DFT results

[BEEF-vdW] BeMgZn2S4 (P-42m): formation energy from the elements = -1.06 eV/atom